According to r²SCAN, an In atom (bonded to 6 O; 3.66 Å from the defect) at an O vacancy holding one H (charge -1; as H on metal; the missing O was bonded to 3 In and 1 Ga; nearest metals Ga at 1.9 Å, In at 2.6 Å, In at 2.7 Å, In at 3.1 Å and Ga at 3.2 Å) in InGaZnO4 (amorphous, low density, 5.53 g/cm³) (remark: such values missed their lab check, which had only other elements; a learned potential made the glass; metals trap two of the electrons, and in HSE06 such forms are almost never as stable as charge +1; includes a lasting rearrangement of the glass) has a quadrupole coupling C_Q of ¹¹⁵In of 248 MHz and a field-gradient asymmetry η of 0.38.